{"compound": "NiCu", "system": "(100) film, about 8 Å thick ({111} on the underlying cubic axes), with Pd for the outermost Cu", "method": "WC", "spin polarisation near the Fermi level [%]": -63.65}
{"compound": "Heusler TiFe2Sn", "space_group": "Fm-3m", "system": "Co substituting for Fe, 12.5% Co", "method": "DFT (PBE)", "remark": "doubtful: the average over energy may be far from the value at the Fermi level itself, and can even change the other way", "spin polarisation near the Fermi level [%]": 14.46}
{"compound": "L10 NiFe", "space_group": "P4/mmm", "system": "(110) surface, 10.5 Å film", "method": "DFT (PBEsol)", "remark": "doubtful", "spin polarisation near the Fermi level [%]": -61.29}
{"compound": "Ni3Fe", "system": "(111) film, about 8 Å thick", "method": "DFT (PBE)", "remark": "doubtful", "spin polarisation near the Fermi level [%]": -68.54}